{"formula": "BaPbHf2O6 (barium lead hafnium oxide)", "sg": "Imm2", "case": "(1 0 1) surface plane", "xc": "r²SCAN", "surface formation energy [J/m²]": 1.1}